Computed values

When Sc2Mn3Ir (R-3m) is calculated with r2SCAN (remark: doubtful: it relaxed to a cell whose proportions differ from the given one's by over 8%), the heat of formation is -0.4 eV per atom.
When tetragonal Na₃BiSe₄ (sodium bismuth selenide) (#121) is calculated with r2SCAN, the heat of formation is -0.7 eV per atom.
We ran RPA@r²SCAN on MgHfAu2 (Fm-3m) and found that its heat of formation is -0.5 eV per atom.
We ran SCAN+rVV10 on tetragonal LaRhZnGe₂ (lanthanum rhodium zinc germanide) (#119) (remark: doubtful: it includes the strain energy of another functional's geometry) and found that its heat of formation is -0.8 eV per atom.
We ran SevenNet-l3i5 (machine-learned potential) on tetragonal K₂N₃I (#127) and found that its heat of formation is -0.7 eV per atom.
We ran LDA on trigonal SrLaCu₂P₂ (strontium lanthanum copper phosphide) (#164) and found that its heat of formation is -1.0 eV per atom.
We ran AM05 on ZrMo3CN3 (P3m1) (remark: doubtful: it includes the strain energy of another functional's geometry) and found that its heat of formation is -0.6 eV per atom.
When cubic intermetallic LaAu₂Cd (#225) is calculated with rev-vdW-DF2 (remark: doubtful: it includes the strain energy of another functional's geometry), the heat of formation is -0.7 eV per atom.
When Ba2P2O7 (C2/m) is calculated with MACE-MPA-0+D3(BJ) (machine-learned potential), the heat of formation is -2.9 eV per atom.
When HfNbCN (R3m) is calculated with PBEsol, the heat of formation is -1.2 eV per atom.
We ran SevenNet-l3i5 (machine-learned potential) on trigonal Al₃InN₃As (#156) (remark: doubtful: it relaxed to a cell whose proportions differ from the given one's by over 8%) and found that its heat of formation is -0.6 eV per atom.
When rhombohedral SrAg₄Sb₂ (strontium silver antimonide) (#166) is calculated with r2SCAN, the heat of formation is -0.4 eV per atom.
We ran r²SCAN+SOC on Ti3MoCN (Imm2) (remark: doubtful: it includes the strain energy of another functional's geometry) and found that its heat of formation is -0.9 eV per atom.
When monoclinic ordered Al₀.₅In₀.₅GaO₃ (#8) is calculated with SevenNet-l3i5+D3(BJ) (machine-learned potential), the heat of formation is -2.0 eV per atom.
We ran PBEsol on orthorhombic Al₂CaSe₃S (#37) and found that its heat of formation is -1.2 eV per atom.
When hexagonal ordered NbSe₀.₇₅S₀.₂₅ (#187) is calculated with r2SCAN, the heat of formation is -0.8 eV per atom.
We ran r2SCAN on monoclinic ordered Hf₀.₅Ti₀.₅Se₂ (#12) (remark: doubtful: it includes the strain energy of another functional's geometry) and found that its heat of formation is -1.4 eV per atom.
We ran r²SCAN+D3(BJ) on antiperovskite SnSr₃O (#221) and found that its heat of formation is -1.7 eV per atom.
We ran LDA on monoclinic Cs₄H₄TeS₃ (#8) (remark: doubtful: it includes the strain energy of another functional's geometry) and found that its heat of formation is -0.7 eV per atom.
When trigonal ZnSnSe (zinc tin selenide) (#156) is calculated with LDA, the heat of formation is -0.2 eV per atom.
When hexagonal intermetallic La₂AgZn₃ (#187) is calculated with PBEsol+SOC (remark: doubtful: it includes the strain energy of another functional's geometry), the heat of formation is -0.3 eV per atom.
We ran r2SCAN on Mg2Sc2Cu (I4/mmm) and found that its heat of formation is -0.1 eV per atom.
We ran PBEsol+D3 on rhombohedral Rb₄MgP₂ (rubidium magnesium phosphide) (#166) and found that its heat of formation is -0.3 eV per atom.
We ran RPA@r²SCAN on tetragonal Co₂HfSi₂ (cobalt hafnium silicide) (#139) and found that its heat of formation is -0.6 eV per atom.
When InGaSb2P4 (Amm2) is calculated with PET-OMat-S (machine-learned potential), the heat of formation is 0.0 eV per atom.
When LuGaO3 (R-3c) is calculated with HSE06, the heat of formation is -2.7 eV per atom.
We ran HSE06 on tetragonal ordered Rb₀.₅Na₀.₅MgAs (#99) and found that its heat of formation is -0.7 eV per atom.
When tetragonal intermetallic TaNi₆Ga (#123) is calculated with BEEF-vdW, the heat of formation is -0.4 eV per atom.
We ran HSE06 on trigonal Cu₂NiO₂ (copper nickel oxide) (#164) and found that its heat of formation is -0.6 eV per atom.
We ran rev-vdW-DF2 on monoclinic RhCuTe₄ (rhodium copper telluride) (#10) (remark: doubtful: it includes the strain energy of another functional's geometry) and found that its heat of formation is -0.2 eV per atom.
We ran HSE06 on Ti5Rh3 (Im-3m) (remark: doubtful: it includes the strain energy of another functional's geometry) and found that its heat of formation is -0.7 eV per atom.
We ran r2SCAN on rhombohedral intermetallic Ba₂FeLi (#160) (remark: not the ground state) and found that its heat of formation is 0.4 eV per atom.